DFT results

| crystal | space group | case | functional | remark | result |
|---|---|---|---|---|---|
| tetragonal Ag<sub>3</sub>GeS<sub>4</sub> | I-42m | Cl substitutional on S (ClS), sublattice concentration 1/16 | r2SCAN | - | average DOS within approximately ±0.4 eV of the Fermi level 0.484 states/eV per atom |
| rhombohedral Ba<sub>2</sub>Pd<sub>6</sub>SnP | R-3m | neutral vacant Ba site (VBa), relative to the pure elements, supercell of 30 atoms | LDA | doubtful: it includes the strain energy of another functional's geometry | ΔE<sub>f</sub> 4.48 eV |
| monoclinic La<sub>6</sub>PS<sub>5</sub>(0 1 0) surface | C2/m | 12.4 Å thick film | PBEsol | - | surface formation energy 1.05 J/m2 |
| hexagonal Y<sub>3</sub>Rh<sub>3</sub>In<sub>2</sub> | P6<sub>3</sub>/mcm | Sn substitutional on In (SnIn), sublattice concentration 1/8 | PET-OMAD-S (machine-learned potential) | - | energy of substitution -0.28 eV |
| monoclinic Y<sub>2</sub>Ni<sub>6</sub>AlTl<sub>3</sub> | C2/m | - | PET-OMat-S (machine-learned potential) | - | ΔE<sub>f</sub> -0.17 eV atom⁻¹ |
| Ga2S5 | C2/m | - | r2SCAN+D3(BJ) | doubtful | harmonic mean of the directional hole effective masses 0.905 mₑ; Poisson's ratio ν<sub>H</sub> in the Hill approximation 0.210 |
| K3NaCu2P2 | Pm | Ba substituting for K (site 2 of 3), 1 in 12 | AM05 | doubtful: it includes the strain energy of another functional's geometry | energy of substitution -0.31 eV |
| tetragonal Mg<sub>2</sub>Rh<sub>2</sub>Al | P4/mbm | neutral vacant Mg site (VMg), 40 atoms/cell | r2SCAN | - | average DOS within approximately ±0.4 eV of the Fermi level 0.207 states/eV per atom |
| monoclinic Zr<sub>8</sub>N<sub>3</sub>O<sub>2</sub> | C2/m | - | r2SCAN | - | average DOS within approximately ±0.4 eV of the Fermi level 0.479 states/eV per atom |
| cubic PtPS(0 0 1) surface | P2<sub>1</sub>3 | 11.6 Å thick film | sX-LDA | - | calculated band gap 0.24 eV |
| monoclinic TiGeO<sub>4</sub>(1 0 0) surface | C2/m | 14.0 Å thick film | MACE-MPA-0 (machine-learned potential) | - | surface formation energy 1.02 J/m2 |
| monoclinic Cd<sub>3</sub>Al<sub>2</sub>GaAs<sub>3</sub>Se<sub>3</sub> | Cm | - | r2SCAN | - | average electron effective mass 0.10 mₑ |
| rhombohedral HgSnBi<sub>2</sub>(11-20) surface | R-3m | 4.4 Å thick film | r2SCAN | - | average DOS within approximately ±0.2 eV of the Fermi level 0.149 states/eV per atom |
| tetragonal Ba<sub>3</sub>Ti<sub>2</sub>S<sub>7</sub> | I4/mmm | neutral vacant Ba site (VBa) (9-fold site), relative to the pure elements, supercell of 24 atoms | PET-MAD-S 1.6 (machine-learned potential) | doubtful: the cell's symmetry or starting geometry may have kept it from a lower structure | ΔE<sub>f</sub> 7.21 eV |
| orthorhombic Mn<sub>2</sub>SnS<sub>4</sub> | Cmmm | P substitutional on S (PS) (5-fold site), sublattice concentration 1/16 | r2SCAN+rVV10 | doubtful: it includes the strain energy of another functional's geometry | energy of substitution 2.34 eV |
| orthorhombic ZrSSe(0 1 0) surface | Pnma | 5.8 Å thick film | HSE06 | - | ⟨d<sub>NN</sub>⟩ 2.560 Å; vertical distance between the film's topmost and bottommost nuclei 4.522 Å; closest atom–atom distance 2.499 Å |
| rhombohedral Sr<sub>3</sub>GeN<sub>3</sub> | R-3 | - | PBEsol | - | ΔE<sub>f</sub> -0.74 eV atom⁻¹ |
| cubic HfVCo<sub>4</sub> | F-43m | Sc substitutional on Hf (Sc<sub>Hf</sub>), sublattice concentration 1/4 | PBEsol | - | energy of substitution 0.34 eV |
| monoclinic Nb<sub>2</sub>W<sub>3</sub>Mo<sub>6</sub>(1 0 0) surface | C2/m | 14.2 Å thick film | LDA | - | work function φ 3.86 eV |
| foordite SnNb<sub>2</sub>O<sub>6</sub>(0 0 1) surface | - | 11.1 Å thick film | HSE06 | - | surface formation energy 0.62 J/m2 |
| cubic Ba<sub>6</sub>Sr<sub>2</sub>Pd(1 1 1) surface | Fm-3m | 21.6 Å thick film | r2SCAN | - | surface formation energy 0.28 J/m2 |
| α-UB<sub>2</sub>C(0 0 1) surface | - | 8.1 Å thick film | r2SCAN+D4 | - | surface formation energy 3.42 J/m2 |
| tetragonal Ir<sub>2</sub>PdGa<sub>3</sub> | P4/mmm | - | PET-OMat-S (machine-learned potential) | - | C<sub>44</sub> 53.49 GPa; Poisson's ratio ν<sub>H</sub> in the Hill approximation 0.362; longitudinal sound velocity v<sub>l</sub> (polycrystalline) 4.323 km s⁻¹; polycrystalline transverse sound velocity 2.009 km s⁻¹; Θ<sub>D</sub> (elastic) 275.6 K |
| Ni3AuSb8 | R-3 | neutral Sb-on-Au antisite, 48-atom cell | AM05 | - | average DOS within approximately ±0.4 eV of the Fermi level 0.430 states/eV per atom |